First-principles data

Mn on Hf's site in Hf(CN2)2 in Pbcn was studied in r²SCAN, against HSE06's band edges, where its acceptor level above the VBM equals 1.57 eV, its energy separation between the deepest defect level and the nearest band edge equals 1.73 eV, its defect emission peak energy equals 1.43 eV and its classical carrier capture barrier ΔEb equals 0.73 eV. Within a hydrogen-like model (on r²SCAN's band mass), Mg-site Li in antifluorite dimagnesium germanide (remark: a hydrogen-like estimate) is found to have an acceptor level above the VBM of 0.02 eV and an energy separation between the deepest defect level and the nearest band edge of 0.02 eV.